DFT results

## tetragonal Cu1 Fe1 Ga2 Ir2 Ti2 [P-4m2], -1.5% (001) biaxial strain
BEEF-vdW results
remark: doubtful
E_strain: 4.930 meV atom⁻¹
average in-plane stress (tensile positive): -3.447 GPa

## trigonal Mo4 Ti5 [P-3m1], -2.4% (10-10) biaxial strain
r2SCAN results
remark: doubtful
E_strain: 14.17 meV atom⁻¹